DFT results

Within DFT (r2SCAN), PrPmO2S (space group P3m1) is found to have an electron mass (in the ab plane) of 0.61 m_e and an electron mass (along c) of 0.84 m_e. Within DFT (r2SCAN), Zr3IrCu2 (space group Cmmm) is found to have an elastic constant (C11) of 208 GPa, an elastic constant (C12) of 97.1 GPa, an elastic constant (C13) of 135 GPa, an elastic constant (C22) of 176 GPa, an elastic constant (C23) of 126 GPa and an elastic constant (C33) of 192 GPa.